Calculated properties

r²SCAN predicts that orthorhombic IrPdCs2O4 (Amm2) has a ΔH_f of -1.10 eV/atom.

r²SCAN gives tetragonal Ru2HoSi2 (I4/mmm) a 5d-projected local density of states at the Fermi level per eV per holmium atom of 0.53, a 4d-projected local density of states at the Fermi level per eV per ruthenium atom of 0.48 and a 3p-projected local density of states at the Fermi level per eV per silicon atom of 0.17.

r²SCAN gives monoclinic Ga4Ag2Ca (C2/m) a ΔH_f of -0.19 eV/atom.

r2SCAN+rVV10 predicts that RbKTl2I8 (I-4) has a magnitude of the K quadrupole coupling constant of 0.410 MHz and a highest K NQR frequency of 0.205 MHz.